Calculated properties

DFT-r2SCAN predicts that tetragonal Na2RaSnSe4 (sodium radium tin selenide) in I-42m has an energy of formation of -1.32 eV per atom. DFT-r2SCAN predicts that the (100) surface of Pt3Pd7 in C2/m (20.6 Å film) has a mean distance to the nearest neighbour of 2.717 Å, a distance between the film's outermost nuclei of 19.27 Å and a shortest distance between two atoms of 2.631 Å. DFT (LDA) predicts that the (100) surface of tetragonal Mo4Cr3 intermetallic in I4/mmm (7.5 Å thick film) (remark: doubtful: it includes the strain energy of another functional's geometry) has a surface energy of 3.60 J/m². HSE12 predicts that the (001) surface of monoclinic Au5Zn2 intermetallic in C2/c (11.0 Å thick film) has a calculated band gap of 0.00 eV. DD-r2SCANH predicts that tetragonal Ga4P2AsSb in P-4m2 has a calculated widest gap near the Fermi level of 1.279 eV and a calculated gap between filled and empty levels of 1.279 eV. DFT-PBEsol gives the (100) surface of tetragonal Sr2TiPtO6 (strontium titanium platinum oxide) in I4/m (5.5 Å thick film) a surface energy of 1.18 J/m². AM05 predicts that rhombohedral VHf2TaC4 (vanadium hafnium tantalum carbide) in R-3m has a density of states within about 0.4 eV of the Fermi level of 0.339 states/eV per atom. vdW-DF-C09 gives a neutral nickel self-interstitial (Ni_i) in triclinic Y3NiAl3 intermetallic in P-1 (28 atoms/cell) a density of states within about 0.4 eV of the Fermi level of 0.860 states/eV per atom. rMS-RPBEl gives a thin (010)-oriented layer of PtPd4Bi intermetallic (~8 Å thick, indexed on the ordered crystal's axes, outermost Pd replaced by Au) a work function of 4.94 eV. r2SCAN+rVV10 predicts that osmium on the ruthenium site (Os_Ru) (site 2 of 2) in rhombohedral Mg3RuO6 (magnesium ruthenium oxide) in R-3 (substituted fraction x = 1/4) has a density of states within about 0.4 eV of the Fermi level of 0.205 states/eV per atom, a spin polarisation near the Fermi level of 91.16 %, a net spin moment of the cell of 8 μB and a largest spin moment on one atom of 1.663 μB. In the lab, undoped SiC (phase not stated) shows a band gap of 3.26 eV. r2SCAN50 predicts that S substituting for C (site 2 of 5) in SiC in P3m1 (1 in 20) (remark: doubtful: the cell, or its vacuum, may be too small for this result) has a calculated widest gap near the Fermi level of 2.814 eV and a calculated gap between filled and empty levels of 2.814 eV. PBEsol+DMFT gives the (100) surface of orthorhombic Ti4FeNi intermetallic in Cmmm (8.4 Å thick film) a largest lasting moment of a d shell in the paramagnet of 0.284 μB, a largest instantaneous moment of a d shell of 1.775 μB and a mass enhancement of the quasiparticles of 1.269. DFT-r2SCAN gives the (010) surface of Ru2CoNiGe4 in Cm (5.6 Å film) a mean distance to the nearest neighbour of 2.359 Å, a distance between the film's outermost nuclei of 4.903 Å and a shortest distance between two atoms of 2.259 Å. MGGAC predicts that a neutral vacancy on the magnesium sublattice (V_Mg) (11-fold site) in hexagonal SrMg6Au4 intermetallic in P-6m2 (33 atoms/cell) has a density of states within about 0.4 eV of the Fermi level of 0.406 states/eV per atom. TM gives monoclinic Ta3WN4 (tantalum tungsten nitride) in C2 (remark: doubtful: it includes the strain energy of another functional's geometry) an energy of formation of -0.96 eV per atom. HISS predicts that dreyerite (BVO) has a calculated widest gap near the Fermi level of 4.370 eV and a calculated gap between filled and empty levels of 4.370 eV.